DFT results

At the PBEsol on rescaled r2SCAN geometries level, cleavage through a sheet of Ti on Co sites in the (111) plane of CoSi2 [Fm-3m] (fluorite-type structure, 2.05 Ti per nm² or 1 per 4 primitive cells of the plane, neutral cell, cut between atomic planes 1.53 Å apart, with Si outermost on both sides) (remark: not checked against measurements) shows a change in unrelaxed cleavage energy per Ti atom with respect to the pristine crystal of -0.57 eV, a critical stress σ_c for rigid cleavage, estimated at the r²SCAN peak-stress opening of 28.5 GPa and a relative change in cohesive strength vs. the pure crystal (estimated at the r2SCAN peak-stress separation) of -2.4 %.